{"compound": "clean Rh(111) surface", "system": "surface Rh atom (bonded to 9 Rh, and to Cl and Nb of the adsorbate; 0.2 Å above the adsorbate-free surface's top heavy atom; one of 2 alike) beside intact adsorbed NbCl5, adsorption density 1.01 nm⁻²", "method": "r²SCAN ΔSCF on r²SCAN+rVV10 geometries", "remark": "its lab check passed, but had no case like this; at best metastable, as a reacted form is lower", "core-level Rh 3d5/2 binding energy (from the Fermi level, calibrated to one measured line) [eV]": 307.03, "core-level Rh 3d5/2 binding-energy shift (relative to the substrate's own line) [eV]": -0.19, "initial-state part of the Rh 3d5/2 shift (relative to the substrate's own line) [eV]": -0.31, "final-state (screening) part of the Rh 3d5/2 shift (relative to the substrate's own line) [eV]": 0.12}